Computed values

Task: estimate the phonons at Γ and the response to a field (r2SCAN) result for LiTiPdIn (space group F-43m, No. 216) (temperature: 600, bands: hse06, carriers: holes, doping: 19).
Answer: DC dielectric constant specified in the AMSET settings 32.4 and polar phonon effective energy ħω_eff 27 meV